Crystal; Space group; Case; Functional; Remark; Result
Al5AsGa3Sb7; #160; -; LDA; doubtful: it includes the strain energy of another functional's geometry; formation enthalpy -0.2 eV per atom
Sc5Ga4; C2/m; -; r²SCAN; -; mean atomic volume 20 Å^3/atom
platinum aluminum oxide (PtAlO4); #47; -; r²SCAN; -; "density 7.874 g/cc; avg. NN distance rNN 1.917 Å"
CaRuO4; I41/a; -; LAK; not the ground state; largest on-site spin moment 1.123 μB
magnesium cadmium zinc telluride (MgCd2Zn4Te7); #160; (0001)-plane biaxial strain: +1.5%, cell clamped out of plane; r²SCAN; -; "avg. NN distance rNN 2.706 Å; distance from tellurium to the closest atom in its first coordination shell 2.657 Å; longest center-to-vertex distance in the Te coordination polyhedron 2.846 Å"
barium bismuth hafnium oxide (BaBi2HfO6); #146; -; HSE; -; mean atomic volume 16 Å^3/atom
Cd4S4SeZn; #1; under uniaxial strain of -1% in the [010] direction; r²SCAN; -; mean atomic volume 25 Å^3/atom
K2NiPbO4; P2/m; -; r²SCAN; -; mean atomic volume 14 Å^3/atom